Relaxed structures from a DFT study of interstitial Mg at the perfect basal screw dislocation in AlN (P63mc)

They can include metastable forms and reference structures, such as a clean host or a free molecule. Learned potentials proposed many of the starting structures, and made any amorphous part.

The defect in the dipole's cell (Al288MgN288, charge -1, net moment 1 μB), relaxed in r2SCAN:
577
Lattice="16.2484 -14.9327 1.5532 16.1962 14.9327 -1.5536 0 0 12.4276" pbc="T T T"
N 22.73 7.172 -0.72
Al 10.132 7.755 -0.58
Al 20.949 7.757 -0.493
N 20.938 9.664 -0.468
Al 11.946 5.281 -0.364
N 11.929 7.176 -0.422
N 17.326 7.182 -0.357
N 15.531 9.662 -0.36
Al 11.935 10.231 -0.444
Al 17.327 10.25 -0.36
N 20.969 4.661 -0.348
Al 17.338 5.286 -0.259
Al 15.534 7.766 -0.347
N 17.321 12.148 -0.3
Al 15.528 12.736 -0.279
N 15.54 4.693 -0.249
N 11.926 2.196 -0.133
Al 15.516 2.794 -0.074
N 17.283 2.194 -0.018
Al 20.881 2.749 0.02
N 25.458 2.051 0.123
Al 29.072 2.789 0.082
N 15.54 -0.298 0.167
Al 11.956 0.294 0.18
Al 17.326 0.296 0.177
N 3.775 2.196 0.169
N 17.343 -2.797 0.342
Al 15.555 -2.193 0.297
N 20.875 -0.393 0.331
N 11.968 -2.782 0.36
N 10.196 -0.302 0.357
N 22.464 1.988 0.437
Al 20.915 -2.253 0.471
Al 10.176 -2.19 0.494
Al 7.445 2.785 0.519
Al 25.44 5.287 0.508
N 10.178 -5.239 0.593
N 7.443 4.681 0.59
Al 22.756 -4.683 0.678
N 22.739 -2.779 0.692
Al 22.634 0.186 0.654
Al 23.651 7.737 0.813
Al 6.54 -4.684 0.902
N 6.522 -2.776 0.943
N 23.688 4.79 0.928
N 26.382 -5.281 0.95
Al 9.228 5.266 0.971
N 9.215 7.166 0.96
Al 26.396 -2.237 1.079
N 20.024 7.177 1.083
Al 12.836 7.762 1.139
N 12.837 9.653 1.119
Al 20.025 10.251 1.1
N 28.188 -2.814 1.189
Al 4.732 -2.203 1.158
N 26.428 -0.364 1.226
N 12.848 4.69 1.218
Al 20.039 5.275 1.197
N 14.63 7.179 1.209
Al 18.232 7.765 1.185
N 18.228 9.664 1.186
Al 14.63 10.248 1.194
Al 6.48 0.321 1.29
N 9.178 2.191 1.256
N 18.23 4.696 1.306
Al 14.641 5.283 1.286
N 14.63 12.142 1.261
Al 18.224 12.737 1.26
N 4.719 -0.304 1.359
N 31.778 -0.299 1.403
Al 1.119 0.298 1.437
Al 28.185 0.275 1.359
Al 12.834 2.795 1.41
N 14.613 2.2 1.495
Al 18.176 2.794 1.52
N 14.665 -12.742 1.62
N 19.908 2.173 1.589
N 28.172 2.177 1.616
Al 18.244 -12.139 1.672
Al 14.645 0.299 1.7
Mg 23.693 2.785 1.741
Al 26.398 2.777 1.686
N 12.888 -10.246 1.844
N 18.261 -10.241 1.822
Al 14.671 -9.651 1.81
N 12.865 -0.294 1.751
N 18.205 -0.317 1.764
Al 19.985 0.287 1.827
Al 4.684 2.802 1.767
Al 20.051 -9.647 1.927
N 14.667 -7.754 1.898
Al 12.872 -7.159 1.948
Al 18.254 -7.172 1.936
N 18.251 -5.283 1.945
Al 14.663 -4.678 1.919
N 14.658 -2.785 1.862
Al 12.868 -2.188 1.89
Al 18.238 -2.207 1.896
Al 9.221 0.275 1.902
N 6.436 2.173 1.933
N 20.05 -7.755 2.034
N 12.873 -5.265 1.98
Al 20.045 -4.707 2.044
N 20.022 -2.827 2.023
N 26.401 4.671 1.991
N 9.27 -7.73 2.099
N 9.239 -2.767 2.088
Al 6.508 5.263 2.134
Al 9.249 -4.672 2.16
N 23.696 -0.348 2.19
Al 23.668 -7.18 2.263
N 23.671 -5.279 2.251
Al 23.674 -2.225 2.283
N 7.461 -5.269 2.428
N 22.716 7.213 2.411
Al 25.469 -4.705 2.497
Al 7.454 -2.187 2.483
Al 22.723 5.316 2.461
Al 10.133 7.752 2.531
N 25.461 -2.817 2.586
N 10.159 4.682 2.572
Al 20.926 7.778 2.619
N 20.933 9.678 2.64
N 3.817 -2.783 2.71
N 7.5 -0.292 2.7
Al 25.436 0.281 2.74
Al 11.947 5.28 2.746
N 11.93 7.174 2.687
N 15.529 9.664 2.748
Al 11.929 10.242 2.663
Al 17.324 10.254 2.746
Al 29.086 -2.204 2.767
Al 10.153 2.796 2.8
N 20.938 4.695 2.765
Al 17.329 5.289 2.848
N 17.321 7.185 2.75
Al 15.53 7.769 2.76
N 17.32 12.151 2.806
Al 15.528 12.739 2.828
N 29.1 -0.309 2.896
N 15.534 4.693 2.858
N 2.024 -0.296 2.966
Al 3.807 0.306 2.959
Al 30.877 0.294 2.972
N 11.926 2.198 2.979
Al 15.512 2.795 3.037
N 17.28 2.196 3.096
Al 20.867 2.771 3.081
N 17.35 -12.738 3.2
Al 15.565 -12.142 3.188
N 25.381 2.209 3.199
Al 29.084 2.8 3.178
N 15.575 -10.244 3.346
N 15.538 -0.296 3.277
Al 11.957 0.296 3.288
Al 17.323 0.299 3.288
N 22.519 2.063 3.257
N 3.777 2.197 3.276
Al 17.361 -9.65 3.383
Al 11.977 -9.642 3.416
Al 15.554 -2.191 3.405
N 20.896 -0.354 3.422
N 20.96 -10.233 3.48
N 17.358 -7.757 3.479
N 11.966 -7.742 3.505
Al 15.565 -7.162 3.453
N 15.563 -5.269 3.473
Al 11.968 -4.673 3.538
Al 17.355 -4.682 3.492
N 11.966 -2.782 3.467
N 17.342 -2.791 3.455
N 10.197 -0.297 3.462
Al 20.961 -7.175 3.611
Al 10.169 -7.146 3.64
N 20.963 -5.282 3.613
Al 10.177 -2.182 3.597
Al 20.931 -2.226 3.577
Al 22.668 0.272 3.623
Al 7.445 2.786 3.627
Al 25.445 5.297 3.589
N 10.174 -5.247 3.695
N 7.443 4.681 3.698
N 22.755 -7.771 3.789
Al 22.755 -4.689 3.791
N 22.736 -2.796 3.808
Al 23.651 7.822 3.908
Al 6.535 -4.667 3.999
N 6.52 -2.765 4.045
N 23.673 4.681 3.993
N 26.385 -5.287 4.062
Al 9.228 5.266 4.079
N 9.216 7.163 4.068
Al 26.386 -2.193 4.163
N 20.006 7.196 4.191
Al 12.836 7.766 4.246
N 12.835 9.659 4.224
Al 20.018 10.264 4.208
N 28.176 -2.796 4.295
Al 4.729 -2.199 4.263
N 26.407 -0.3 4.274
N 12.851 4.69 4.328
Al 20.011 5.297 4.306
N 14.63 7.18 4.319
Al 18.219 7.775 4.293
N 18.222 9.672 4.293
Al 14.628 10.252 4.301
Al 6.48 0.322 4.398
Al 28.179 0.295 4.449
N 9.177 2.191 4.364
Al 23.639 2.776 4.421
N 18.221 4.699 4.413
Al 14.644 5.284 4.398
N 14.625 12.148 4.367
Al 18.22 12.741 4.367
N 4.718 -0.301 4.465
N 31.779 -0.296 4.511
Al 1.119 0.3 4.544
Al 12.839 2.796 4.522
N 14.621 2.202 4.611
Al 18.191 2.798 4.623
N 14.67 -12.739 4.719
N 19.939 2.198 4.68
N 28.181 2.198 4.7
Al 26.423 2.844 4.738
Al 18.247 -12.138 4.779
Al 14.647 0.302 4.811
N 12.894 -10.237 4.937
N 18.263 -10.24 4.929
Al 14.677 -9.644 4.911
N 12.867 -0.292 4.859
N 18.227 -0.303 4.868
Al 20.013 0.31 4.925
Al 4.683 2.803 4.875
Al 20.052 -9.646 5.034
N 14.669 -7.749 5.001
Al 18.258 -7.165 5.043
Al 12.877 -7.148 5.047
Al 14.666 -4.673 5.025
N 14.659 -2.78 4.97
Al 12.868 -2.186 4.997
Al 18.247 -2.195 5.002
Al 9.221 0.274 5.011
N 6.434 2.174 5.041
N 20.051 -7.755 5.143
N 12.875 -5.257 5.082
N 18.258 -5.273 5.053
N 20.036 -2.797 5.133
N 26.417 4.731 5.071
N 9.245 -7.727 5.201
Al 20.052 -4.686 5.151
N 9.242 -2.75 5.19
N 23.705 -0.289 5.246
Al 6.508 5.265 5.242
Al 9.258 -4.646 5.257
Al 23.671 -7.178 5.372
N 23.677 -5.279 5.36
Al 23.671 -2.181 5.37
N 7.468 -5.219 5.527
Al 22.704 5.397 5.486
N 22.705 7.28 5.457
Al 25.469 -4.684 5.595
Al 7.453 -2.186 5.59
Al 10.132 7.76 5.635
N 25.459 -2.788 5.675
N 10.159 4.682 5.68
Al 20.916 7.801 5.719
N 20.925 9.696 5.747
N 3.815 -2.774 5.817
N 7.499 -0.291 5.808
Al 25.453 0.318 5.806
N 11.928 7.177 5.793
Al 11.927 10.248 5.768
Al 29.08 -2.192 5.871
Al 10.153 2.796 5.908
N 20.943 4.737 5.857
Al 11.946 5.282 5.853
N 17.324 7.185 5.863
Al 15.532 7.77 5.87
N 15.529 9.666 5.855
Al 17.323 10.258 5.856
N 17.317 12.155 5.914
Al 15.524 12.743 5.935
N 29.089 -0.296 5.993
N 15.545 4.692 5.97
Al 17.34 5.287 5.965
N 2.021 -0.293 6.075
Al 3.805 0.308 6.067
Al 30.871 0.3 6.076
N 11.926 2.198 6.086
N 22.637 2.211 6.061
Al 15.536 2.794 6.149
Al 20.907 2.829 6.15
N 17.319 2.203 6.214
N 25.437 2.252 6.202
N 17.35 -12.735 6.305
Al 15.566 -12.138 6.293
Al 29.082 2.811 6.279
N 15.551 -0.291 6.382
Al 11.957 0.296 6.396
Al 17.339 0.305 6.394
N 3.774 2.199 6.384
N 15.575 -10.24 6.451
Al 11.995 -9.617 6.51
Al 17.362 -9.647 6.489
Al 15.559 -2.187 6.511
N 20.957 -0.291 6.523
N 20.96 -10.232 6.588
N 17.358 -7.754 6.584
N 11.975 -7.722 6.602
Al 15.566 -7.158 6.559
N 15.565 -5.265 6.579
Al 11.974 -4.665 6.643
Al 17.357 -4.677 6.598
N 11.969 -2.776 6.574
N 17.347 -2.784 6.558
N 10.197 -0.296 6.572
Al 20.963 -7.171 6.715
Al 10.183 -7.115 6.728
N 20.97 -5.277 6.713
Al 10.178 -2.182 6.707
Al 20.958 -2.186 6.679
Al 22.728 0.392 6.677
Al 7.445 2.786 6.734
Al 25.511 5.404 6.669
N 10.179 -5.225 6.786
N 7.443 4.681 6.805
N 22.756 -7.77 6.897
Al 22.76 -4.675 6.891
N 22.749 -2.777 6.903
N 23.718 4.987 6.929
Al 23.656 7.781 7.008
Al 6.534 -4.664 7.115
Al 23.841 3.11 7.055
N 26.381 -5.276 7.164
N 6.519 -2.761 7.154
Al 9.227 5.269 7.184
N 9.214 7.169 7.173
Al 26.383 -2.182 7.255
N 20.021 7.197 7.303
N 12.835 9.657 7.327
Al 20.019 10.266 7.321
N 28.173 -2.789 7.399
Al 4.728 -2.198 7.372
N 26.398 -0.288 7.356
N 12.852 4.691 7.434
Al 20.047 5.296 7.432
N 14.63 7.179 7.425
Al 12.837 7.765 7.351
Al 18.229 7.774 7.403
N 18.225 9.672 7.4
Al 14.628 10.253 7.407
Al 6.48 0.321 7.506
N 9.175 2.191 7.472
N 18.255 4.692 7.526
Al 14.646 5.283 7.504
N 14.623 12.15 7.473
Al 18.22 12.742 7.475
N 4.717 -0.3 7.573
N 31.772 -0.292 7.617
Al 28.174 0.311 7.551
Al 12.841 2.796 7.626
Al 1.114 0.302 7.652
N 14.624 2.201 7.711
Al 18.264 2.789 7.74
N 14.668 -12.733 7.821
N 20.069 2.201 7.802
N 28.188 2.21 7.794
Al 18.243 -12.137 7.887
Al 14.651 0.302 7.916
Al 26.402 2.821 7.865
N 12.89 -10.224 8.039
N 18.261 -10.238 8.036
Al 14.676 -9.641 8.018
N 12.871 -0.29 7.965
N 18.25 -0.295 7.969
Al 20.043 0.304 8.037
Al 4.682 2.802 7.982
Al 20.051 -9.644 8.141
N 14.669 -7.746 8.107
Al 18.257 -7.165 8.149
Al 14.667 -4.672 8.132
N 14.662 -2.779 8.075
Al 12.871 -2.184 8.104
Al 18.255 -2.193 8.104
Al 9.221 0.274 8.12
N 6.434 2.174 8.148
N 20.052 -7.752 8.248
Al 12.877 -7.146 8.158
N 12.874 -5.254 8.191
N 18.259 -5.273 8.157
Al 20.054 -4.688 8.246
N 20.042 -2.8 8.216
N 26.396 4.729 8.179
N 9.293 -7.649 8.301
N 9.241 -2.758 8.298
Al 6.507 5.265 8.347
Al 9.255 -4.661 8.367
N 23.685 -0.249 8.359
Al 23.67 -7.171 8.478
N 23.674 -5.267 8.467
Al 23.668 -2.161 8.459
N 7.464 -5.238 8.634
Al 22.77 5.343 8.596
N 22.722 7.246 8.581
Al 25.466 -4.676 8.696
Al 7.454 -2.19 8.7
Al 10.13 7.762 8.74
N 25.456 -2.776 8.775
N 10.159 4.683 8.785
Al 20.936 7.788 8.83
N 3.814 -2.772 8.927
N 7.498 -0.292 8.917
Al 25.483 0.284 8.932
N 11.926 7.179 8.898
N 20.931 9.685 8.854
Al 11.933 10.237 8.875
Al 29.076 -2.192 8.977
Al 10.153 2.797 9.013
N 20.994 4.688 8.975
Al 11.945 5.283 8.957
N 17.327 7.181 8.966
Al 15.535 7.768 8.975
N 15.53 9.664 8.96
Al 17.326 10.254 8.963
N 17.318 12.152 9.021
Al 15.525 12.74 9.041
N 29.078 -0.294 9.099
N 15.549 4.691 9.073
Al 17.347 5.283 9.067
N 2.019 -0.292 9.181
Al 3.804 0.306 9.175
Al 30.863 0.301 9.185
N 11.926 2.196 9.189
Al 15.54 2.793 9.244
N 17.322 2.197 9.297
N 17.343 -12.733 9.414
Al 15.554 -12.139 9.403
N 25.672 2.099 9.408
Al 20.973 2.769 9.389
Al 29.052 2.795 9.404
Al 23.988 3.037 9.418
N 15.555 -0.292 9.486
Al 11.957 0.294 9.502
Al 17.346 0.3 9.498
N 3.773 2.198 9.491
N 15.568 -10.241 9.559
Al 11.988 -9.629 9.626
Al 17.357 -9.65 9.596
Al 15.561 -2.189 9.616
N 20.9 -0.359 9.641
N 20.96 -10.232 9.694
N 17.356 -7.757 9.689
N 11.979 -7.729 9.714
Al 15.563 -7.162 9.668
N 15.563 -5.268 9.686
Al 17.357 -4.681 9.702
N 11.971 -2.776 9.681
N 17.35 -2.789 9.658
N 10.197 -0.301 9.679
Al 20.964 -7.168 9.82
N 20.972 -5.269 9.818
Al 11.975 -4.664 9.754
Al 10.177 -2.189 9.815
Al 20.929 -2.229 9.788
Al 22.67 0.219 9.848
Al 7.445 2.785 9.839
Al 25.511 5.372 9.822
Al 10.193 -7.106 9.854
N 10.181 -5.219 9.906
N 7.443 4.681 9.911
N 22.755 -7.769 10.002
Al 22.763 -4.663 9.999
N 22.754 -2.748 10.016
N 22.568 2.025 9.989
N 23.74 4.862 10.1
Al 23.654 7.751 10.133
Al 6.54 -4.679 10.223
N 26.379 -5.27 10.269
N 6.521 -2.772 10.263
Al 9.226 5.269 10.29
N 9.214 7.169 10.278
Al 26.392 -2.224 10.372
N 20.027 7.18 10.404
N 12.838 9.651 10.436
Al 20.025 10.254 10.428
N 28.183 -2.808 10.507
Al 4.731 -2.203 10.48
N 26.412 -0.358 10.501
N 12.851 4.69 10.538
Al 20.06 5.278 10.529
N 14.632 7.177 10.529
Al 12.838 7.761 10.458
Al 18.236 7.765 10.508
N 18.229 9.665 10.507
Al 14.631 10.249 10.514
Al 6.48 0.319 10.612
N 9.176 2.19 10.577
N 18.248 4.696 10.63
Al 14.645 5.281 10.606
N 14.628 12.144 10.581
Al 18.223 12.738 10.582
N 4.717 -0.303 10.68
N 31.771 -0.295 10.723
Al 28.17 0.299 10.668
Al 12.84 2.795 10.728
Al 1.114 0.3 10.758
N 14.623 2.2 10.809
Al 18.205 2.792 10.846
N 14.654 -12.734 10.935
N 19.941 2.171 10.919
Al 18.242 -12.138 10.994
Al 14.651 0.3 11.019
N 28.177 2.194 10.951
Al 26.355 2.784 11.035
N 18.26 -10.239 11.143
Al 14.667 -9.65 11.129
N 12.87 -0.292 11.07
N 18.223 -0.315 11.083
Al 4.683 2.802 11.088
N 12.878 -10.237 11.157
Al 20.05 -9.645 11.247
N 14.668 -7.753 11.216
Al 14.665 -4.677 11.239
N 14.661 -2.783 11.18
Al 12.871 -2.186 11.211
Al 18.243 -2.205 11.215
Al 9.221 0.272 11.225
Al 20.011 0.286 11.155
Al 12.875 -7.156 11.271
Al 18.253 -7.172 11.256
N 12.873 -5.262 11.301
N 18.252 -5.282 11.264
N 20.026 -2.826 11.329
N 6.435 2.173 11.254
N 26.396 4.689 11.326
N 20.051 -7.751 11.352
N 9.291 -7.678 11.417
Al 20.046 -4.706 11.357
N 9.239 -2.765 11.409
Al 9.253 -4.67 11.483
N 23.705 -0.226 11.54
Al 6.507 5.263 11.454
Al 23.668 -7.175 11.582
N 23.672 -5.272 11.571
Al 23.673 -2.171 11.598
Al 23.674 2.082 11.592
N 7.463 -5.26 11.749
Al 25.465 -4.688 11.812
Al 7.453 -2.193 11.807
Al 22.787 5.231 11.776
N 25.455 -2.786 11.901
N 10.159 4.683 11.891
N 3.817 -2.781 12.035
N 7.498 -0.295 12.023
Al 29.08 -2.203 12.085
Al 25.541 0.183 12.093
Al 10.153 2.796 12.118
N 29.085 -0.309 12.213
N 2.022 -0.296 12.286
Al 3.806 0.305 12.281
Al 30.867 0.293 12.293
N 17.343 -12.736 12.52
Al 15.553 -12.144 12.51
N 15.567 -10.245 12.667
Al 17.356 -9.653 12.703
Al 11.978 -9.649 12.749
N 20.959 -10.232 12.8
N 17.355 -7.76 12.798
N 11.974 -7.745 12.827
Al 15.562 -7.166 12.775
N 15.56 -5.272 12.793
Al 17.353 -4.687 12.811
Al 20.961 -7.175 12.929
N 20.965 -5.279 12.929
Al 11.97 -4.673 12.862
Al 10.183 -7.134 12.975
N 22.755 -7.771 13.108
